Calculated properties

molybdenite (MoS2) (P63/mmc), Au interstitial defect (Au_i), each chemical potential set to the energy per atom of the pure element by r²SCAN+rVV10 with HSE06 band edges (remark: a lower state may be missing; not checked against measurements) → energy of defect formation with the Fermi level at the gap centre 2.59 eV, thermodynamically stable charge state at E_F = E_VBM + E_g/2 1 e
4H-SiC (P63mc), Fe on Si's site, on the 2b site with 4 C neighbours at a mean 1.89 Å, with the pure elements as reservoirs by r²SCAN with HSE06 band edges (remark: not checked against measurements) → energy of defect formation with the Fermi level at the gap centre 3.62 eV, thermodynamically stable charge state at E_F = E_VBM + E_g/2 -1 e
CuAu-ordered GaAlAs2 (P-4m2), Na on Ga's site, an ordered alloy, with the pure elements as reservoirs by HSE06 hybrid DFT (remark: not checked against measurements) → energy of defect formation with the Fermi level at the gap centre 2.19 eV, thermodynamically stable charge state at E_F = E_VBM + E_g/2 -2 e, ΔE_f(q = 0) with the Fermi energy at the VBM 3.01 eV, ΔE_f(q = -1) with the Fermi energy at the VBM 3.31 eV, ΔE_f(q = -2) with the Fermi energy at the VBM 4.03 eV
ZnInGaO4 (R3m), substitutional Ti on the Zn site (Ti_Zn), each chemical potential set to the energy per atom of the pure element by rev-vdW-DF2 with HSE06 band edges (remark: not checked against measurements) → energy of defect formation with the Fermi level at the gap centre -6.08 eV, thermodynamically stable charge state at E_F = E_VBM + E_g/2 2 e
ZnO, substitutional Mg on the Zn site (Mg_Zn), each chemical potential set to the energy per atom of the pure element by rev-vdW-DF2 with HSE06 band edges (remark: not checked against measurements) → energy of defect formation with the Fermi level at the gap centre -2.51 eV, thermodynamically stable charge state at E_F = E_VBM + E_g/2 0.00 e
zinc-blende Ge0.5Si0.5, Fe interstitial defect (Fe_i), each chemical potential set to the energy per atom of the pure element by rev-vdW-DF2 with HSE06 band edges (remark: a lower state may be missing; not checked against measurements) → energy of defect formation with the Fermi level at the gap centre 1.81 eV, thermodynamically stable charge state at E_F = E_VBM + E_g/2 0.00 e
alpha-AlF3 (R-3c), substitutional W on the Al site (W_Al), each chemical potential set to the energy per atom of the pure element by HSE06 hybrid DFT (remark: a hybrid suits this metal reservoir poorly; not checked against measurements) → energy of defect formation with the Fermi level at the gap centre 6.85 eV, thermodynamically stable charge state at E_F = E_VBM + E_g/2 1 e, ΔE_f(q = +3) with the Fermi energy at the VBM -3.42 eV, ΔE_f(q = +2) with the Fermi energy at the VBM -1.79 eV, ΔE_f(q = +1) with the Fermi energy at the VBM 1.58 eV, ΔE_f(q = 0) with the Fermi energy at the VBM 7.16 eV
HfO2 (Pca21), W interstitial defect (W_i), each chemical potential set to the energy per atom of the pure element by HSE06 hybrid DFT (remark: a lower state may be missing; a hybrid suits this metal reservoir poorly; not checked against measurements) → energy of defect formation with the Fermi level at the gap centre 6.39 eV, thermodynamically stable charge state at E_F = E_VBM + E_g/2 2 e, ΔE_f(q = +5) with the Fermi energy at the VBM -7.24 eV, ΔE_f(q = +4) with the Fermi energy at the VBM -5.20 eV, ΔE_f(q = +3) with the Fermi energy at the VBM -2.49 eV, ΔE_f(q = +2) with the Fermi energy at the VBM 0.31 eV
tetragonal PbTiO3 (P4mm), substitutional Al on the Ti site (Al_Ti), each chemical potential set to the energy per atom of the pure element by rev-vdW-DF2 with HSE06 band edges (remark: not checked against measurements) → energy of defect formation with the Fermi level at the gap centre 1.37 eV, thermodynamically stable charge state at E_F = E_VBM + E_g/2 -1 e
monoclinic As2Se3, substitutional Si on the Se site (Si_Se), 2-fold As-coordinated 4e site, d_avg = 2.43 Å, each μ fixed at its elemental-phase value by HSE06 hybrid DFT (remark: not checked against measurements) → energy of defect formation with the Fermi level at the gap centre 1.91 eV, thermodynamically stable charge state at E_F = E_VBM + E_g/2 0.00 e, ΔE_f(q = +2) with the Fermi energy at the VBM 0.26 eV, ΔE_f(q = +1) with the Fermi energy at the VBM 1.08 eV, ΔE_f(q = 0) with the Fermi energy at the VBM 1.91 eV, ΔE_f(q = -1) with the Fermi energy at the VBM 3.14 eV
wurtzite GaN (P63mc), interstitial H, with the pure elements as reservoirs by r²SCAN with HSE06 band edges (remark: not checked against measurements) → energy of defect formation with the Fermi level at the gap centre 1.01 eV, thermodynamically stable charge state at E_F = E_VBM + E_g/2 1 e
cubic Y2O3 (Ia-3), substitutional B on the O site (B_O), each chemical potential set to the energy per atom of the pure element by rev-vdW-DF2 with HSE06 band edges (remark: not checked against measurements) → energy of defect formation with the Fermi level at the gap centre 6.17 eV, thermodynamically stable charge state at E_F = E_VBM + E_g/2 3 e
rutile SnO2, substitutional Pd on the Sn site (Pd_Sn), each chemical potential set to the energy per atom of the pure element by rev-vdW-DF2 with HSE06 band edges (remark: not checked against measurements) → energy of defect formation with the Fermi level at the gap centre 4.18 eV, thermodynamically stable charge state at E_F = E_VBM + E_g/2 0.00 e
2H-WS2 (P63/mmc), Sb on W's site, with the pure elements as reservoirs by HSE06 hybrid DFT (remark: a hybrid suits this metal reservoir poorly; not checked against measurements) → energy of defect formation with the Fermi level at the gap centre 5.58 eV, thermodynamically stable charge state at E_F = E_VBM + E_g/2 -1 e, ΔE_f(q = 0) with the Fermi energy at the VBM 6.11 eV, ΔE_f(q = -1) with the Fermi energy at the VBM 6.37 eV, ΔE_f(q = -2) with the Fermi energy at the VBM 7.90 eV
InAl7N8 (Cm), La on In's site, an ordered alloy, with the pure elements as reservoirs by HSE06 hybrid DFT (remark: a hybrid suits this metal reservoir poorly; not checked against measurements) → energy of defect formation with the Fermi level at the gap centre -0.15 eV, thermodynamically stable charge state at E_F = E_VBM + E_g/2 0.00 e, ΔE_f(q = +1) with the Fermi energy at the VBM -0.90 eV, ΔE_f(q = 0) with the Fermi energy at the VBM -0.15 eV
wurtzite CdSe (P63mc), substitutional P on the Se site (P_Se), each chemical potential set to the energy per atom of the pure element by r²SCAN+rVV10 with HSE06 band edges (remark: not checked against measurements) → energy of defect formation with the Fermi level at the gap centre 2.16 eV, thermodynamically stable charge state at E_F = E_VBM + E_g/2 -1 e